At the RPBE level, Ga diffusion along the Σ5 (210)[001] symmetric tilt grain boundary in fcc Cu (remark: the same calculation in r2SCAN missed its lab check) shows a vacancy-mediated migration barrier of substitutional Ga on Cu sites along [001], as an Ga–vacancy pair of 0.44 eV, a vacancy-mediated migration barrier of substitutional Ga on Cu sites along [1-20], as an Ga–vacancy pair of 0.46 eV and an energy barrier for Ga interstitial or interstitialcy migration along [001] of 0.56 eV.